compound	system	theory	remark	valence band edge of the top half of the slab, referenced to the vacuum level [eV]	LUMO energy of the top half of the slab with respect to the vacuum level [eV]
diamond (100) surface, initially bare with (2×1) symmetric dimers, with 11.9 × 10¹⁴ Cl atoms/cm² adsorbed	cell area 1.01 nm²	HSE06//r²SCAN+rVV10	r2SCAN+rVV10 missed its lab check on level shifts; r2SCAN+rVV10's magnetism here may be an artefact	-6.37	-3.06
4H-SiC(000$\bar{1}$) with one H per top C atom, after an uptake of 3.1 HCl nm⁻²	cell area 0.98 nm²	HSE06//r²SCAN+rVV10	a rebuilt layer, which a real surface needn't reach; on the hexagonally stacked one of this polytype's two terraces; r2SCAN+rVV10 missed its lab check on level shifts	-5.38	-1.89
initially bare amorphous Al2O3, after replacing 2.7 O per nm² by S	1.11 nm² cell	HSE06//r²SCAN+rVV10	a rebuilt layer, which a real surface needn't reach; one patch of a glass that a learned potential made	-7.57	-3.37
α-quartz SiO$_2$(0001) slab with 9.7 F per nm² and 4.2 adsorbed HF per nm²	cell area 1.44 nm²	HSE06//r²SCAN+rVV10	a rebuilt layer, which a real surface needn't reach	-10.48	-1.96